Computed values

- Nb1 P2 Ta1 [No. 7], Pc ordering, 38% unlike pairs: PET-OMat-S (machine-learned potential) enthalpy of formation -1.0 eV/atom
- silver gallium disulfide (AgGaS2) [No. 122], lattice fixed to that of AgGaSe2: HSE06@PBE calculated smallest direct gap 1.692 eV [measured: unstrained AgGaS2 (I-42d): band gap = 2.56 eV]
- Cd2 Mg5 O7 [No. 12]: optB86b-vdW hole conductivity effective mass (directional harmonic mean) 1.496 m₀
- Al3 As2 In1 P2 [No. 25]: GFN1-xTB (tight binding) atomic volume 23 A^3/atom
- Mo1 O8 Ti2 W1 [No. 8]: DFT-r2SCAN enthalpy of formation -2.7 eV/atom
- C2 Ta1 Zr1 [No. 123]: DFT (LDA) near-Fermi-level density of states (DOS, window half-width ≈ 0.2 eV) 0.290 states/eV per atom, Fermi velocity averaged over the Fermi surface 7.429 10⁵ m/s
- Co8 Mo3 Ti1 [No. 115]: DFT-PBEsol atomic volume 12 A^3/atom
- Al1 Ga1 P1 Sb1 [No. 160]: DFT-PBEsol (remark: doubtful) near-Fermi-level density of states (DOS, window half-width ≈ 0.2 eV) 0.034 states/eV per atom
- YSc4N5 [C2/m], -1% biaxial strain in the (001) plane: DFT-r2SCAN unit-cell parameter a 10.66 Å, cell length b 3.213 Å, cell parameter along the c axis 7.977 Å, density 4.710 g/cm3, mean nearest-neighbour distance 2.231 Å, shortest N–neighbor distance in the first coordination shell 2.213 Å
- Mg1 O2 Sn1 [No. 99], 4 GPa: DFT (LDA) atomic volume 15 A^3/atom
- HfTi3O8 [C2/m], +1.6% uniaxial strain along [001], other dimensions held: DFT-PBE mean nearest-neighbour distance 1.978 Å, shortest Ti–neighbor distance in the first coordination shell 1.955 Å, longest Ti bond length in the first coordination shell 2.067 Å
- Bi2 O8 Si1 W1 [No. 6]: DFT-r2SCAN (remark: doubtful: it includes the strain energy of another functional's geometry) enthalpy of formation -1.9 eV/atom